| formula | symmetry | case | theory | remark | result |
|---|---|---|---|---|---|
| L10 PtHg | - | r2SCAN-optimized geometry | PBEsol + Boltzmann transport with a constant mean free path | the same calculation in r2SCAN missed its lab check; the mean Hall coefficient's sign depends on the scattering that is assumed | ordinary weak-field Hall coefficient at 295 K (negative if electron-like) (field along a) -0.253 ×10⁻¹⁰ m³/C; ordinary weak-field Hall coefficient at 295 K (negative if electron-like) (field along c) 3.12 ×10⁻¹⁰ m³/C; ordinary weak-field Hall coefficient at 295 K (negative if electron-like) (averaged over directions) 0.873 ×10⁻¹⁰ m³/C |
| LuNiAl₂ | Cmcm | r²SCAN geometry, a < c < b setting | HSE06 + Boltzmann transport with a constant mean free path | the same calculation in r2SCAN missed its lab check; a component's sign depends on the scattering that is assumed; so anisotropic that a polycrystal's value can lie far from the mean | ordinary weak-field Hall coefficient at 295 K (negative if electron-like) (field along a) 1.72 ×10⁻¹⁰ m³/C; ordinary weak-field Hall coefficient at 295 K (negative if electron-like) (field along b) 4.27 ×10⁻¹⁰ m³/C; ordinary weak-field Hall coefficient at 295 K (negative if electron-like) (field along c) 2.44 ×10⁻¹⁰ m³/C; ordinary weak-field Hall coefficient at 295 K (negative if electron-like) (averaged over directions) 2.81 ×10⁻¹⁰ m³/C |